First-principles data

crystal; space group; theory; bulk modulus K [GPa]
Pt3NaO6; Cmmm; DFT (PBEsol); 184